First-principles data

1. BeCN2 [P42/mmc]: PBE total magnetic moment per atom 0.00 μB/atom
2. monoclinic SnP2F2 [Pm]: optB86b-vdW total magnetic moment per atom 0.00 μB/atom
3. U2OsSi [I4/mmm]: r2SCAN total magnetic moment per atom 0.00 μB/atom
4. LiBe2(BO3)F2 [P1]: r²SCAN+rVV10 total magnetic moment per atom 0.00 μB/atom
5. monoclinic MnCrSeS [Cm]: r²SCAN+rVV10 total magnetic moment per atom 0.00 μB/atom
6. rhombohedral TlCuO2 [R-3m]: r2SCAN total magnetic moment per atom 0.00 μB/atom
7. cubic LaCu3Fe4O12 [Im-3]: r2SCAN total magnetic moment per atom 0.70 μB/atom
8. hexagonal Cs2NaFeF6: r²SCAN+U (remark: the magnetic order is undecided) total magnetic moment per atom 0.00 μB/atom